Calculated properties

[HSE] La2PdCuGe2 [P-6m2], (11-20) face, 8.6 Å thin film: near-Fermi-level density of states (DOS, window half-width ≈ 0.2 eV) = 0.677 states/eV per atom
[GGA-PBEsol] V7Ru [I4/mmm], (100) face, 6.3 Å thin film: work function Φ = 4.86 eV
[r²SCAN] NbMoPt14 [P4/mmm]: near-Fermi-level density of states (DOS, window half-width ≈ 0.4 eV) = 0.855 states/eV per atom
[r²SCAN] ScAuIn [P-6m2], (11-20) surface, 9.3 Å film: E_surf = 1.23 J m⁻²
[r²SCAN] Fr4ZnP2 [R-3m], P_Zn^×, supercell of 28 atoms (remark: doubtful: the moment doesn't fit the electron count, so bands are partly filled on this k-mesh): total magnetic moment per cell = 2.75 Bohr magnetons, maximum local spin moment = 0.486 Bohr magnetons
[r²SCAN] AgAu3Cu2Sn2 [Pm], Au_Cu^× (next to 2 Ag, 3 Au, 2 Cu and 3 Sn), 32-atom cell, μ_i = μ_i(pure element): E_f = -0.16 eV
[HSE] Mg3In2SnO8 [Cm], Mg_In^× (site 1 of 2), supercell of 28 atoms: theoretical widest band gap in the vicinity of the Fermi level = 2.568 eV, theoretical gap between the highest occupied and lowest unoccupied levels = 0.000 eV, total magnetic moment per cell = 1 Bohr magnetons, maximum local spin moment = 0.273 Bohr magnetons
[HSE] TaNi [P4/nmm], (001) face, 17.3 Å thin film: theoretical band gap = 0.00 eV
[GGA-PBEsol] Zr3PdPt3As4 [Cm]: enthalpy of formation = -0.79 eV atom⁻¹
[GGA-PBEsol] MgNbCo2, (110)-oriented slab, thickness t ≈ 11 Å: net magnetization = 0.00 μ_B/atom
[HSE] In3AlAs2Sb2 [P3m1], (11-20) face, 8.8 Å thin film: theoretical direct band gap = 1.635 eV
[HSE] Co2Pd6Ni [Fmmm]: near-Fermi-level density of states (DOS, window half-width ≈ 0.2 eV) = 0.298 states/eV per atom, electron spin polarization in an energy window around E_F = -34.84 %